Simulation summary

DFT-HSE06 gives an As vacancy with added H near the interface of Al2O3 on In-terminated InAs(001) (2.0 Å into the InAs from interface 1, the upper cation-terminated (001) face of InAs against Al2O3) (remark: one site in one model; its depth differs with its charge) a net spin magnetic moment in charge state -1 of 1 μ_B, a shortest bond length of the H atom, to In, charge state -1 of 1.737 Å, an IAO partial charge on H (charge state -1) of -0.16 e and a maximum on-site spin moment from Hirshfeld partitioning, on In, charge state -1 of 0.22 μ_B. HSE06+D3(BJ) predicts that a vacancy on a Mo site near the interface of amorphous HfO2 on monolayer MoS2 (3.0 Å inside the 1L-MoS2 from interface 1, site with 6 bonds to S) (remark: one site in one model; the carrier is trapped on other atoms nearby) has a net spin magnetic moment in charge state -1 of 1 μ_B, a R_min(S-S) across the vacancy (charge -1) of 2.03 Å and a maximum on-site spin moment from Hirshfeld partitioning, on Mo, charge state -1 of 0.55 μ_B. DFT-HSE06 gives Pt on Se's site in free-standing monolayer InSe (remark: such sites, shapes and spins missed their lab check) a net magnetic moment from spin at q = 0 of 0.0 μ_B, a minimum Pt–In distance for defect charge 0 of 2.61 Å, a Bader charge of the Pt atom in charge state 0 of -0.70 e, a net magnetic moment from spin at q = -1 of 1 μ_B, a minimum Pt–In distance for defect charge -1 of 2.57 Å and a Bader charge of the Pt atom in charge state -1 of -0.78 e. DFT-HSE06 gives Ge on Hf's site near the interface of monoclinic HfO2(001) on amorphous SiO2 (0.5 Å from interface 2 on the m-HfO2 side, 7-fold O-coordinated site) (remark: one site in one model) a net spin magnetic moment in charge state 0 of 0.00 μ_B, a shortest bond length of the Ge atom, to O, charge state 0 of 1.716 Å and an IAO partial charge on Ge (charge state 0) of 1.64 e. DFT-HSE06 gives a Si dangling bond (backed by three Si) with added NH2 near the interface of SiO2 on Si0.75Ge0.25(001) strained to Si (0.8 Å deep in Si0.75Ge0.25, measured from interface 2) (remark: one site in one model; its depth differs with its charge) a net spin magnetic moment in charge state 0 of 0.00 μ_B. DFT-HSE06 predicts that a regular C-C bond with added H and OH near the interface of SiO2 on the polar faces of 4H-SiC (model 4) (1.1 Å from the SiO2/4H-SiC(0001) Si-face interface (interface 1), on the 4H-SiC side) (remark: one site in one model; the defect moves or rebonds away from this site; its depth differs with its charge) has a net spin magnetic moment in charge state +1 of 1 μ_B and a maximum on-site spin moment from Hirshfeld partitioning, on C, charge state +1 of 0.44 μ_B. DFT-HSE06 predicts that Zn substituting for Hf near the a-HfO2/a-In3GaZn2O8 interface (8-coordinated site (all O) in amorphous HfO2, 2.0 Å away from interface 1) (remark: one site in one model) has a net spin magnetic moment in charge state +2 of 0.00 μ_B, a shortest bond length of the Zn atom, to O, charge state +2 of 1.882 Å and an IAO partial charge on Zn (charge state +2) of 1.51 e. DFT-HSE06 gives interstitial Ru inside the layer in free-standing monolayer 2H-MoS2 (remark: the same atoms are lower as another defect; such sites, shapes and spins missed their lab check) a net magnetic moment from spin at q = -1 of 1 μ_B, a minimum Ru–Mo distance for defect charge -1 of 2.20 Å and a Bader charge of the Ru atom in charge state -1 of 0.20 e. DFT-HSE06 gives Si on Hf's site near the interface of Hf0.5Zr0.5O2/SiO2 on Si(001) (in a-Hf0.5Zr0.5O2, 0.9 Å from interface 2, the first SiO2–Hf0.5Zr0.5O2 interface, 6-fold O-coordinated site) (remark: one site in one model) a net spin magnetic moment in charge state -1 of 1 μ_B, a shortest bond length of the Si atom, to O, charge state -1 of 1.650 Å, an IAO partial charge on Si (charge state -1) of 1.70 e and a maximum on-site spin moment from Hirshfeld partitioning, on Zr, charge state -1 of 0.43 μ_B. DFT-HSE06 gives H_i near the a-HfO2/a-Al2O3 interface (d = 1.9 Å from interface 1 into a-Al2O3, bonding: 1 O (q = +1), 2 Al (q = -1)) (remark: one site in one model; the H stays a proton, with its electrons on the stack's own atoms) a net spin magnetic moment in charge state 0 of 1 μ_B, a shortest bond length of the H atom, to O, charge state 0 of 1.016 Å, an IAO partial charge on H (charge state 0) of 0.28 e and a maximum on-site spin moment from Hirshfeld partitioning, on Al, charge state 0 of 0.30 μ_B. DFT-HSE06 gives interstitial H at the interfaces of SiO2 on both polar surfaces of GaN (1.6 Å into the amorphous SiO2 from interface 1, the Ga face, (0001), of GaN against SiO2, bonded to 1 O at charge +1, bonded to 1 Ga at charge -1) (remark: one site in one model) a net spin magnetic moment in charge state +1 of 0.00 μ_B, a shortest bond length of the H atom, to O, charge state +1 of 0.984 Å and an IAO partial charge on H (charge state +1) of 0.43 e. DFT-HSE06 predicts that an O vacancy near the interface of HfO2/SiO2 on Si0.75Ge0.25(001) strained to Si (1.3 Å into the amorphous SiO2 from interface 1, the upper (001) face of Si0.75Ge0.25 against SiO2, at a site bonded to 2 Si) (remark: one site in one model) has a net spin magnetic moment in charge state +2 of 0.00 μ_B and a R_min(Si-Si) across the vacancy (charge +2) of 4.90 Å. DFT-HSE06 predicts that O vacancy near the amorphous ZrO2/amorphous Al2O3 interface (3-coordinated site (all Al) in amorphous Al2O3, 4.1 Å away from interface 1) (remark: one site in one model) has a net spin magnetic moment in charge state +1 of 1 μ_B, a R_min(Al-Al) across the vacancy (charge +1) of 2.64 Å and a maximum on-site spin moment from Hirshfeld partitioning, on Al, charge state +1 of 0.30 μ_B. DFT-HSE06 gives In substituting for Al near the a-Al2O3/a-InGa3Zn2O8 interface (5-coordinated site (all O) in amorphous InGa3Zn2O8, 0.1 Å away from interface 1) (remark: one site in one model) a net spin magnetic moment in charge state 0 of 0.00 μ_B, a shortest bond length of the In atom, to O, charge state 0 of 2.004 Å and an IAO partial charge on In (charge state 0) of 1.26 e. DFT-HSE06 predicts that interstitial O near the interface of ZrO2/SiO2 on Si(001) (1.5 Å into the amorphous SiO2 from interface 3, the second interface of SiO2 with ZrO2, bonded to 1 O + 1 Si at charge 0, bonded to 2 Si at charge -2) (remark: one site in one model) has a net spin magnetic moment in charge state -2 of 0.00 μ_B, a shortest bond length of the O atom, to Si, charge state -2 of 1.604 Å and an IAO partial charge on O (charge state -2) of -0.91 e. DFT-HSE06 gives a near-interface H interstitial at coherently strained In0.5Ga0.5P on GaAs(001) (7.1 Å into GaAs from interface 1, bonded to 1 As + 1 Ga at charge +1 and to 1 Ga at charge -1) (remark: one site in one model) a net spin magnetic moment in charge state +1 of 0.00 μ_B, a shortest bond length of the H atom, to As, charge state +1 of 1.528 Å and an IAO partial charge on H (charge state +1) of -0.05 e. DFT-HSE06 gives interstitial H near the interface of Si3N4 on Si(111) (0.6 Å into the amorphous Si3N4 from interface 1, bonded to 1 N at charge +1, bonded to 1 Si at charge -1) (remark: one site in one model) a net spin magnetic moment in charge state +1 of 0.00 μ_B, a shortest bond length of the H atom, to N, charge state +1 of 1.023 Å and an IAO partial charge on H (charge state +1) of 0.32 e. DFT-HSE06 predicts that an In vacancy near the interface of Al2O3 on In-terminated InP(001) (6.5 Å into the InP from interface 1, the upper cation-terminated (001) face of InP against Al2O3, at a site bonded to 4 P) (remark: one site in one model; the defect moves or rebonds away from this site) has a net spin magnetic moment in charge state -1 of 0.00 μ_B and a R_min(P-P) across the vacancy (charge -1) of 2.24 Å. DFT-HSE06 predicts that a near-interface H interstitial at coherently strained In0.5Ga0.5As on InP(001) (in In0.5Ga0.5As, 8.9 Å from interface 1, +1 charge state attached to 1 As, -1 charge state attached to 1 Ga) (remark: one site in one model) has a net spin magnetic moment in charge state 0 of 1 μ_B, a shortest bond length of the H atom, to As, charge state 0 of 1.696 Å, an IAO partial charge on H (charge state 0) of -0.06 e and a maximum on-site spin moment from Hirshfeld partitioning, on As, charge state 0 of 0.29 μ_B. DFT-HSE06 predicts that N on Si's site near the interface of SiO2 on Si(001) (8.9 Å into the Si from interface 1, at a site bonded to 4 Si) (remark: one site in one model) has a net spin magnetic moment in charge state +1 of 0.00 μ_B, a shortest bond length of the N atom, to Si, charge state +1 of 1.995 Å and an IAO partial charge on N (charge state +1) of -0.79 e. DFT-HSE06 predicts that a vacant Si site near the boundary between Al2O3 and a Si(001) substrate (Al2O3/Si(001) interface 1 at the upper face of the Si, 8.6 Å deep in Si, site with Si coordination number 4) (remark: one site in one model) has a net spin magnetic moment in charge state +2 of 0.00 μ_B and a R_min(Si-Si) across the vacancy (charge +2) of 3.19 Å. DFT-HSE06 predicts that interstitial Si near the interface of Si4O5N2 on Si(001) (1.6 Å on the Si side of interface 1, coordinated by 5 Si at charge +2 and by 4 Si at charge -1) (remark: one site in one model; the defect moves or rebonds away from this site) has a net spin magnetic moment in charge state 0 of 0.00 μ_B, a d(Si–Si), shortest bond of the Si atom, q = 0 of 2.303 Å and an IAO partial charge on Si (charge state 0) of 0.09 e. DFT-HSE06 predicts that an O vacancy with added H near the interface of Al2SiO5 on GaN(0001) (0.8 Å into the amorphous Al2SiO5 from interface 1, the Ga face, (0001), of GaN against Al2SiO5) (remark: one site in one model; the passivant doesn't stay bonded at the defect) has a net spin magnetic moment in charge state +2 of 1 μ_B, a shortest bond length of the H atom, to O, charge state +2 of 0.983 Å, an IAO partial charge on H (charge state +2) of 0.38 e and a maximum on-site spin moment from Hirshfeld partitioning, on Ga, charge state +2 of 0.46 μ_B. DFT-HSE06 predicts that interstitial H near the interface of HfO2 on GaN(0001) (2.4 Å into the GaN from interface 2, the N face, (000-1), of GaN against HfO2, bonded to 1 N at charge +1, bonded to 3 Ga at charge -1) (remark: one site in one model) has a net spin magnetic moment in charge state -1 of 0.00 μ_B, a shortest bond length of the H atom, to Ga, charge state -1 of 1.751 Å and an IAO partial charge on H (charge state -1) of -0.22 e. DFT-HSE06 predicts that a Si dangling bond with two Si back bonds and one O back bond near the Si(001)/HfO2 interface after S addition (0.5 Å below the upper HfO2/Si(001) interface (interface 1), in the Si) (remark: one site in one model; the passivant also bonds to other atoms) has a net spin magnetic moment in charge state 0 of 1 μ_B, a shortest bond length of the S atom, to Si, charge state 0 of 2.062 Å, an IAO partial charge on S (charge state 0) of -0.39 e and a maximum on-site spin moment from Hirshfeld partitioning, on S, charge state 0 of 0.28 μ_B. DFT-HSE06 predicts that a Si dangling bond with N_3 back-bonding and an added F, near the Si3N4/GaN interface on the polar faces (interface 2 between GaN (N face, (000-1)) and amorphous Si3N4, 1.0 Å into the Si3N4) (remark: one site in one model) has a net spin magnetic moment in charge state 0 of 0.00 μ_B, a shortest bond length of the F atom, to Si, charge state 0 of 1.606 Å and an IAO partial charge on F (charge state 0) of -0.54 e. DFT-HSE06 gives a Ga-site vacancy with 3 H atoms added, near the interface of Al2O3 on (0001) GaN (Al2O3/GaN interface 1, gallium-polar (0001) orientation of the GaN, 3.4 Å into the GaN) (remark: one site in one model) a net spin magnetic moment in charge state +2 of 0.00 μ_B. DFT-HSE06 gives O_i near the a-HfO2/a-InGaZn4O7 interface (in a-HfO2, 0.3 Å from interface 2, bonded to 1 O when q = +2 and to 1 Hf + 1 In + 1 Zn when q = -2) (remark: one site in one model) a net spin magnetic moment in charge state -2 of 0.00 μ_B, a shortest bond length of the O atom, to Zn, charge state -2 of 1.985 Å and an IAO partial charge on O (charge state -2) of -0.98 e. DFT-HSE06 gives a Si vacancy near the interface of Al2O3 on 4H-SiC(0001) (3.3 Å into the 4H-SiC from interface 1, the Si face, (0001), of 4H-SiC against Al2O3, at a site bonded to 4 C) (remark: one site in one model; the defect moves or rebonds away from this site) a net spin magnetic moment in charge state +2 of 0.00 μ_B and a R_min(C-C) across the vacancy (charge +2) of 1.50 Å. DFT-HSE06 gives an As dangling bond backed by one each of Al, Ga and In, with an Br atom added, near the interface of Al2O3 on As-terminated In0.5Ga0.5As(001) (0.8 Å from interface 2 on the In0.5Ga0.5As side, bottom As-terminated In0.5Ga0.5As(001) surface in contact with Al2O3) (remark: one site in one model; the passivant doesn't stay bonded at the defect; the defect moves or rebonds away from this site) a net spin magnetic moment in charge state -1 of 1 μ_B, a shortest bond length of the Br atom, to Al, charge state -1 of 2.453 Å, an IAO partial charge on Br (charge state -1) of -0.16 e and a maximum on-site spin moment from Hirshfeld partitioning, on As, charge state -1 of 0.19 μ_B. DFT-HSE06 predicts that interstitial O near the interface of amorphous SiO2 on amorphous InGaZnO4 (model 2) (6.3 Å into the amorphous InGaZnO4 from interface 2, bonded to 1 Ga + 1 In + 1 Zn at charge +2, bonded to 1 Ga + 1 In + 1 Zn at charge -2) (remark: one site in one model; the defect moves or rebonds away from this site; its depth differs with its charge) has a net spin magnetic moment in charge state -1 of 1 μ_B, a shortest bond length of the O atom, to Ga, charge state -1 of 1.860 Å, an IAO partial charge on O (charge state -1) of -0.97 e and a maximum on-site spin moment from Hirshfeld partitioning, on O, charge state -1 of 0.48 μ_B.